Simulation summary

Crystal; Symmetry; System; Method; Remark; Surface energy γ [J m-2]
CaRuRhC2; I-4m2; (100) facet, 14.8 Å thick film; rev-vdW-DF2; doubtful: it includes the strain energy of another functional's geometry; 1.7
La6Co2N; C2/m; (110) facet, 11.2 Å thick film; r²SCAN; -; 0.6
Mn2Rh3Sb; P-3m1; (10-10) facet, 7.5 Å thick film; HSE06; doubtful: it includes the strain energy of another functional's geometry; 1.9
NiCu2Sn4; R-3m; (10-11) facet, 10.8 Å thick film; HSE12s; doubtful: it includes the strain energy of another functional's geometry; 0.7
Ti3MoN2; C2/m; (100) facet, 8.5 Å thick film; HSE06; doubtful: it includes the strain energy of another functional's geometry; 1.8
MoCuAl4; P4/mmm; (101) facet, 10.1 Å thick film; r²SCAN+SOC; -; 1.4
NiS2; Pnnm; (100) facet, 13.6 Å thick film; SOGGA; doubtful: it includes the strain energy of another functional's geometry; 0.8
SrCaAuAl; Amm2; (110) surface, 7.8 Å film; PBEsol; -; 0.7
Ba2RhPdGa; P4/nmm; (101) facet, 8.5 Å thick film; r²SCAN+SOC; doubtful: it includes the strain energy of another functional's geometry; 0.7
Sc4Zn3Al; R-3m; (11-20) facet, 7.0 Å thick film; PBEsol; -; 1.5
Ti3Ta2C4; C2/m; (001) facet, 6.5 Å thick film; r²SCAN; -; 2.7
Nb5Pd4Au; P4/mmm; (110) facet, 7.9 Å thick film; LDA; doubtful: it includes the strain energy of another functional's geometry; 2.6
CeAgSi2; Cmcm; (001) facet, 8.3 Å thick film; PET-OMat-S (machine-learned potential); -; 1.1
La2NiGa6; Fm-3m; (110) facet, 6.2 Å thick film; HSE06; doubtful: it includes the strain energy of another functional's geometry; 1.1
Au3In3Sn2; Pmm2; (110) surface, 9.5 Å film; WC; doubtful: it includes the strain energy of another functional's geometry; 0.6
RbIn4I5; I4/m; (100) surface, 10.9 Å film; PET-OMAD-S (machine-learned potential); -; 0.1
FrLuSe2; R-3m; (11-20) surface, 6.2 Å film; r²SCAN+rVV10; -; 0.7
WAl; P4/nmm; (110) facet, 11.5 Å thick film; PBEsol; -; 2.2
Bi3InTe6; Cmc21; (110) facet, 9.6 Å thick film; SCAN+rVV10; doubtful: it includes the strain energy of another functional's geometry; 0.1
TiW4; I4/m; (110) facet, 10.0 Å thick film; r²SCAN+SOC; -; 4.0
RbBS2; R-3c; (11-20) surface, 7.9 Å film; HSE06; -; 0.2
ZrTa2NbN4; P-6m2; (11-20) facet, 7.5 Å thick film; HSE06; doubtful: it includes the strain energy of another functional's geometry; 2.7
AgInSe2; R3m; (11-20) facet, 4.3 Å thick film; MACE-MPA-0 (machine-learned potential); -; 0.2
Ti2In2N; R-3m; (11-20) surface, 7.8 Å film; HSE06; doubtful: it includes the strain energy of another functional's geometry; 1.3